Calculated properties

HSE run on Au3GeY (space group P4mm) finished: calculated energy gap = 0.00 eV